First-principles data

Formula	Space group	System	Theory	E_vac − EF [eV]
(010)-oriented monoclinic La2PdIn2 surface	C2/m	thickness t = 4.0 Å	rev-vdW-DF2	3.61
(0001)-oriented rhombohedral Mg8Ag6Sn surface	R-3	thickness t = 11.2 Å	r²SCAN	3.35